Computed values

compound, functional, remark, ideal work of separation (W_sep) [J/m^2], work of adhesion (capped at twice the metal surface energy) [J/m^2], contact angle θ [deg]
film of Ag(001) on YTaO4(−111) (M′-fergusonite type), r2SCAN+rVV10, this method failed a lab check: a work of adhesion's change between two substrates, 0.610, 0.610, 122